compound  symmetry  theory  bulk modulus B0 [GPa]
thorium nickel silicide Th2NiSi3  Fmmm  r²SCAN  131
PbCuAsO4  P-1  r²SCAN  32